Simulation summary

Crystal & Space group & Method & Result \\
\hline
alpha-manganese monotelluride & P6_3/mmc, no. 194 & r2SCAN & Mn spin moment magnitude (with SOC) 4.38 Bohr magnetons \\
orthorhombic AlPt6Fe5 & Cmmm, no. 65 & r2SCAN & Fe spin moment magnitude (with SOC) 3.25 Bohr magnetons; Pt spin moment magnitude (with SOC) 0.32 Bohr magnetons; net spin moment μS from a spin-orbit calculation 17.47 μB per formula unit \\
AgTa2O6 & C2/m & r2SCAN & Ag spin moment magnitude (with SOC) 0.43 Bohr magnetons \\
monoclinic USr2Cs3O6 & C2/m, no. 12 & r²SCAN+U & U spin moment magnitude (with SOC) 0.84 Bohr magnetons; net spin moment μS from a spin-orbit calculation 0.94 μB per formula unit \\
tetragonal ZrAmBa2O6 & P4/mmm, no. 123 & r2SCAN & Am spin moment magnitude (with SOC) 4.29 Bohr magnetons \\
tetragonal OsFr4O4 & I4/m, no. 87 & r²SCAN+rVV10 & Os spin moment magnitude (with SOC) 0.79 Bohr magnetons \\
RbKPaCl6 & P-31c & r²SCAN+rVV10 & Pa spin moment magnitude (with SOC) 0.86 Bohr magnetons; net spin moment μS from a spin-orbit calculation 0.93 μB per formula unit \\
tetragonal Bi2Eu2Ba2O & I4/mmm, no. 139 & r²SCAN+rVV10 & Eu spin moment magnitude (with SOC) 6.66 Bohr magnetons; net spin moment μS from a spin-orbit calculation 13.94 μB per formula unit \\
TlCrTeO6 & P-31c & r2SCAN & Cr spin moment magnitude (with SOC) 2.35 Bohr magnetons \\
SrAmVO4 & I4mm & r²SCAN+U & Am spin moment magnitude (with SOC) 5.47 Bohr magnetons; V spin moment magnitude (with SOC) 1.29 Bohr magnetons; net spin moment μS from a spin-orbit calculation 7.84 μB per formula unit \\
orthorhombic SnIn2Pt3Ce3 & Amm2, no. 38 & r2SCAN & Ce spin moment magnitude (with SOC) 0.85 Bohr magnetons \\
orthorhombic Rh3TiHf4 & Pmmm, no. 47 & r2SCAN & Ti spin moment magnitude (with SOC) 1.42 Bohr magnetons \\
monoclinic NpSrRb2S4 & P2/m, no. 10 & r²SCAN+rVV10 & Np spin moment magnitude (with SOC) 2.80 Bohr magnetons; net spin moment μS from a spin-orbit calculation 2.87 μB per formula unit \\
cubic NpRbS3 & Pm-3m, no. 221 & r²SCAN+rVV10 & Np spin moment magnitude (with SOC) 2.12 Bohr magnetons; S spin moment magnitude (with SOC) 0.14 Bohr magnetons; net spin moment μS from a spin-orbit calculation 1.86 μB per formula unit \\
monoclinic Pt2Rh5Ni2 & C2/m, no. 12 & r2SCAN & Ni spin moment magnitude (with SOC) 1.01 Bohr magnetons; Rh spin moment magnitude (with SOC) 0.65 Bohr magnetons; Pt spin moment magnitude (with SOC) 0.32 Bohr magnetons; net spin moment μS from a spin-orbit calculation 5.65 μB per formula unit \\
hexagonal SnAuGd & P6_3mc, no. 186 & r2SCAN & Gd spin moment magnitude (with SOC) 7.08 Bohr magnetons \\
cubic NiTl2Br6 & Fm-3m, no. 225 & r²SCAN+U+rVV10 & Ni spin moment magnitude (with SOC) 1.04 Bohr magnetons; net spin moment μS from a spin-orbit calculation 0.36 μB per formula unit \\
ScHf2Ge2 & P4/mbm & r2SCAN & Sc spin moment magnitude (with SOC) 0.00 Bohr magnetons; net spin moment μS from a spin-orbit calculation 0.00 μB per formula unit \\
Zr2Co3Sn & P63/mmc & r2SCAN & Co spin moment magnitude (with SOC) 1.77 Bohr magnetons \\
monoclinic Ag2NpO10P2 & C2/m, no. 12 & r2SCAN & Ag spin moment magnitude (with SOC) 0.48 Bohr magnetons; Np spin moment magnitude (with SOC) 0.73 Bohr magnetons; net spin moment μS from a spin-orbit calculation 1.06 μB per formula unit \\
Hf2ZrCo & Cmcm & r2SCAN & Co spin moment magnitude (with SOC) 0.84 Bohr magnetons \\
tetragonal V2TaZrGe2 & P4mm, no. 99 & r2SCAN & V spin moment magnitude (with SOC) 0.69 Bohr magnetons \\
monoclinic SnUIn2Te4 & P2/m, no. 10 & r²SCAN+rVV10 & U spin moment magnitude (with SOC) 2.31 Bohr magnetons \\
tetragonal GaIrMnV & I-4m2, no. 119 & r2SCAN & V spin moment magnitude (with SOC) 1.45 Bohr magnetons; Mn spin moment magnitude (with SOC) 3.24 Bohr magnetons; Ir spin moment magnitude (with SOC) 0.17 Bohr magnetons; net spin moment μS from a spin-orbit calculation 1.80 μB per formula unit \\